compound  space group  theory  avg. NN distance at the Rh site (10 neighbors) [Å]
monoclinic RhCuAl4  C2/m, no. 12  r2SCAN  2.664